Calculated properties

- NbS3-I in P-1: r²SCAN+rVV10 bulk/shear modulus ratio 1.66, longitudinal wave velocity 4.54 km s⁻¹, shear sound velocity 2.62 km s⁻¹, Debye velocity 2.91 km s⁻¹, θD 324 K, minimum lattice thermal conductivity κ_min 0.76 W/m·K
- CoP2 (cobalt diphosphide) in #14: r²SCAN bulk/shear modulus ratio 1.27, longitudinal wave velocity 8.33 km s⁻¹, shear sound velocity 5.16 km s⁻¹, Debye velocity 5.69 km s⁻¹, θD 722 K, minimum lattice thermal conductivity κ_min 1.9 W/m·K